First-principles data

hydrogen interstitial near the interface between orthorhombic HfO2(100) and amorphous SiO2, 0.9 Å into the amorphous SiO2 from interface 1, bonded to 1 O at charge +1, bonded to 1 Si at charge -1, Fermi level at the VBM of orthorhombic HfO2, against H2 molecules
functional: hybrid DFT (HSE06)
remark: one site in one model; not checked against measurements
formation energy (charge +1): -3.72 eV
formation energy (charge -1): 4.30 eV

atomic H adsorbed on Mo(321) precovered with 2.4 acac per nm², 1.67 nm² cell, acac: acetylacetonate
functional: r2SCAN+rVV10//rev-vdW-DF2
remark: the same calculation in rev-vdW-DF2 missed its lab check on clean surfaces
formation energy (against H2(g)): -0.90 eV